First-principles data

Formula & System & Theory & P-H distance at the transition state (a bond that the reaction forms) [Å] & P-H distance at the transition state (a bond that the reaction breaks) [Å] & P-Ga distance at the transition state (a bond that the reaction breaks, shorter of two) [Å] & P-Ga distance at the transition state (a bond that the reaction breaks, longer of two) [Å] & Lower bound on the transition state's imaginary frequency [cm-1] \\
\hline
(110) face of GaP with no preadsorbed species & etch step *PH2 + *PH → *P + PH3(g) (PH3 forming from PH2 and a neighbouring PH; once the site has reacted with 3 HCl), A_cell = 1.25 nm² & r2SCAN+rVV10 & 1.85 & 1.67 & 2.41 & 3.30 & 908 \\